Computed values

| crystal | case | method | remark | E(TS) − E(adsorbed reactants) [eV] | ΔE_TS vs. isolated reactants [eV] |
|---|---|---|---|---|---|
| bare α-quartz SiO2(0001), closed by siloxane bridges | etch step (*O)4Si + HF(g) + NH3(g) → (*O)3SiF + *OH + NH3(g) (HF breaking the Si-O back bond, with NH3 as the proton's relay), supercell cross-section 1.44 nm² | r2SCAN+rVV10 | this method missed its lab check on barriers; the products lie above the transition state; the saddle covers only part of the step | 0.11 | -0.87 |